Simulation summary

Task: estimate the r2SCAN meta-GGA result for HfAuSi in Pnma, orthorhombic.
Answer: σ_abs/V for a small spherical nanoparticle in water at λ = 400–700 nm 12 μm²/μm³ and σ_abs/V for a small spherical nanoparticle in water at λ = 700–1350 nm 5.4 μm²/μm³

Task: estimate the r2SCAN meta-GGA result for Sc10C3Sb4 in I4/mmm.
Answer: σ_abs/V for a small spherical nanoparticle in water at λ = 400–700 nm 13 μm²/μm³ and σ_abs/V for a small spherical nanoparticle in water at λ = 700–1350 nm 11 μm²/μm³

Q: What does r2SCAN meta-GGA give for Sr3Zn4Sn4 in Immm, orthorhombic?
A: The σ_abs/V for a small spherical nanoparticle in water at λ = 400–700 nm is 13 μm²/μm³ and the σ_abs/V for a small spherical nanoparticle in water at λ = 700–1350 nm is 5.5 μm²/μm³.

Q: What does r2SCAN meta-GGA give for LaCrAsO in P4/nmm, tetragonal?
A: The σ_abs/V for a small spherical nanoparticle in water at λ = 400–700 nm is 8.9 μm²/μm³ and the σ_abs/V for a small spherical nanoparticle in water at λ = 700–1350 nm is 11 μm²/μm³.

Q: What does r2SCAN meta-GGA give for TiTaCu2Si4 in P4mm, tetragonal?
A: The σ_abs/V for a small spherical nanoparticle in water at λ = 400–700 nm is 10 μm²/μm³ and the σ_abs/V for a small spherical nanoparticle in water at λ = 700–1350 nm is 3.3 μm²/μm³.

Q: What does r2SCAN meta-GGA give for BaPdIn in Pbcm?
A: The σ_abs/V for a small spherical nanoparticle in water at λ = 400–700 nm is 24 μm²/μm³ and the σ_abs/V for a small spherical nanoparticle in water at λ = 700–1350 nm is 4.5 μm²/μm³.

Task: estimate the r2SCAN meta-GGA result for BaPdIn4 in Cmcm, orthorhombic.
Answer: σ_abs/V for a small spherical nanoparticle in water at λ = 400–700 nm 20 μm²/μm³ and σ_abs/V for a small spherical nanoparticle in water at λ = 700–1350 nm 3.4 μm²/μm³

Task: estimate the r2SCAN meta-GGA result for Mn4Ir7Ge6 in Im-3m, cubic.
Answer: σ_abs/V for a small spherical nanoparticle in water at λ = 400–700 nm 9.2 μm²/μm³ and σ_abs/V for a small spherical nanoparticle in water at λ = 700–1350 nm 4.7 μm²/μm³

Task: estimate the r2SCAN meta-GGA result for TiPd6Au2 in Fmmm, orthorhombic.
Answer: σ_abs/V for a small spherical nanoparticle in water at λ = 400–700 nm 12 μm²/μm³ and σ_abs/V for a small spherical nanoparticle in water at λ = 700–1350 nm 3.7 μm²/μm³

Task: estimate the r2SCAN meta-GGA result for MgZn3Al in P21/m.
Answer: σ_abs/V for a small spherical nanoparticle in water at λ = 400–700 nm 5.6 μm²/μm³ and σ_abs/V for a small spherical nanoparticle in water at λ = 700–1350 nm 2.2 μm²/μm³

Q: What does r2SCAN meta-GGA give for La4Au in I4/mmm, tetragonal?
A: The σ_abs/V for a small spherical nanoparticle in water at λ = 400–700 nm is 18 μm²/μm³ and the σ_abs/V for a small spherical nanoparticle in water at λ = 700–1350 nm is 4.2 μm²/μm³.

Task: estimate the r2SCAN meta-GGA result for YbZr4S8 in R-3m, rhombohedral.
Answer: σ_abs/V for a small spherical nanoparticle in water at λ = 400–700 nm 7.4 μm²/μm³ and σ_abs/V for a small spherical nanoparticle in water at λ = 700–1350 nm 15 μm²/μm³

Task: estimate the r2SCAN meta-GGA result for AgAu2 in Immm.
Answer: σ_abs/V for a small spherical nanoparticle in water at λ = 400–700 nm 36 μm²/μm³ and σ_abs/V for a small spherical nanoparticle in water at λ = 700–1350 nm 0.96 μm²/μm³

Task: estimate the r2SCAN meta-GGA result for Ba2CaPt2 in P4/mbm.
Answer: σ_abs/V for a small spherical nanoparticle in water at λ = 400–700 nm 15 μm²/μm³ and σ_abs/V for a small spherical nanoparticle in water at λ = 700–1350 nm 8.4 μm²/μm³

Task: estimate the r2SCAN meta-GGA result for YZnSn in P6_3/mmc, hexagonal.
Answer: σ_abs/V for a small spherical nanoparticle in water at λ = 400–700 nm 12 μm²/μm³ and σ_abs/V for a small spherical nanoparticle in water at λ = 700–1350 nm 2.8 μm²/μm³

Task: estimate the r2SCAN meta-GGA result for ScZr2Al in Cmcm, orthorhombic.
Answer: σ_abs/V for a small spherical nanoparticle in water at λ = 400–700 nm 14 μm²/μm³ and σ_abs/V for a small spherical nanoparticle in water at λ = 700–1350 nm 4.9 μm²/μm³

Task: estimate the r2SCAN meta-GGA result for YMgRh2 in P4/mmm, tetragonal.
Answer: σ_abs/V for a small spherical nanoparticle in water at λ = 400–700 nm 24 μm²/μm³ and σ_abs/V for a small spherical nanoparticle in water at λ = 700–1350 nm 5.1 μm²/μm³

Task: estimate the r2SCAN meta-GGA result for LaNiZn in P-62m, hexagonal.
Answer: σ_abs/V for a small spherical nanoparticle in water at λ = 400–700 nm 17 μm²/μm³ and σ_abs/V for a small spherical nanoparticle in water at λ = 700–1350 nm 5.1 μm²/μm³

Task: estimate the r2SCAN meta-GGA result for Mg5AgAu2 in Pbam, orthorhombic.
Answer: σ_abs/V for a small spherical nanoparticle in water at λ = 400–700 nm 13 μm²/μm³ and σ_abs/V for a small spherical nanoparticle in water at λ = 700–1350 nm 1.5 μm²/μm³

Q: What does r2SCAN+rVV10 give for AuTeO4 in Cmmm?
A: The σ_abs/V for a small spherical nanoparticle in water at λ = 400–700 nm is 11 μm²/μm³ and the σ_abs/V for a small spherical nanoparticle in water at λ = 700–1350 nm is 9.3 μm²/μm³.

Task: estimate the r2SCAN meta-GGA result for La2Pt4GaP3 in P-4m2, tetragonal.
Answer: σ_abs/V for a small spherical nanoparticle in water at λ = 400–700 nm 15 μm²/μm³ and σ_abs/V for a small spherical nanoparticle in water at λ = 700–1350 nm 8.8 μm²/μm³

Task: estimate the r2SCAN meta-GGA result for BaMgAu4Ga2 in R-3m, rhombohedral.
Answer: σ_abs/V for a small spherical nanoparticle in water at λ = 400–700 nm 17 μm²/μm³ and σ_abs/V for a small spherical nanoparticle in water at λ = 700–1350 nm 3.0 μm²/μm³

Task: estimate the r2SCAN meta-GGA result for Mg4Pd3Au2 in C2/m, monoclinic.
Answer: σ_abs/V for a small spherical nanoparticle in water at λ = 400–700 nm 27 μm²/μm³ and σ_abs/V for a small spherical nanoparticle in water at λ = 700–1350 nm 3.0 μm²/μm³

Q: What does r2SCAN meta-GGA give for Pd8As in I4/mmm, tetragonal?
A: The σ_abs/V for a small spherical nanoparticle in water at λ = 400–700 nm is 16 μm²/μm³ and the σ_abs/V for a small spherical nanoparticle in water at λ = 700–1350 nm is 2.9 μm²/μm³.

Q: What does r2SCAN meta-GGA give for Ca2RhO3 in Immm, orthorhombic?
A: The σ_abs/V for a small spherical nanoparticle in water at λ = 400–700 nm is 9.7 μm²/μm³ and the σ_abs/V for a small spherical nanoparticle in water at λ = 700–1350 nm is 22 μm²/μm³.

Task: estimate the r2SCAN meta-GGA result for Ba2Au6SnSi in R-3m, rhombohedral.
Answer: σ_abs/V for a small spherical nanoparticle in water at λ = 400–700 nm 25 μm²/μm³ and σ_abs/V for a small spherical nanoparticle in water at λ = 700–1350 nm 5.9 μm²/μm³

Task: estimate the r2SCAN+rVV10 result for AuSb4Te7 in P-3m1, trigonal.
Answer: σ_abs/V for a small spherical nanoparticle in water at λ = 400–700 nm 7.1 μm²/μm³ and σ_abs/V for a small spherical nanoparticle in water at λ = 700–1350 nm 2.1 μm²/μm³

Q: What does r2SCAN meta-GGA give for Zr2Ru6C in Fm-3m?
A: The σ_abs/V for a small spherical nanoparticle in water at λ = 400–700 nm is 8.3 μm²/μm³ and the σ_abs/V for a small spherical nanoparticle in water at λ = 700–1350 nm is 6.0 μm²/μm³.

Task: estimate the r2SCAN meta-GGA result for Sr3Mg2Zn in P4/mmm, tetragonal.
Answer: σ_abs/V for a small spherical nanoparticle in water at λ = 400–700 nm 36 μm²/μm³ and σ_abs/V for a small spherical nanoparticle in water at λ = 700–1350 nm 8.8 μm²/μm³

Task: estimate the r2SCAN meta-GGA result for TiRhCu in C2/c.
Answer: σ_abs/V for a small spherical nanoparticle in water at λ = 400–700 nm 9.1 μm²/μm³ and σ_abs/V for a small spherical nanoparticle in water at λ = 700–1350 nm 3.6 μm²/μm³

Q: What does r2SCAN meta-GGA give for Ca4Ag2Ga in R-3m?
A: The σ_abs/V for a small spherical nanoparticle in water at λ = 400–700 nm is 44 μm²/μm³ and the σ_abs/V for a small spherical nanoparticle in water at λ = 700–1350 nm is 4.3 μm²/μm³.

Q: What does r2SCAN meta-GGA give for Fe2AlGe in Fm-3m, cubic?
A: The σ_abs/V for a small spherical nanoparticle in water at λ = 400–700 nm is 17 μm²/μm³ and the σ_abs/V for a small spherical nanoparticle in water at λ = 700–1350 nm is 7.9 μm²/μm³.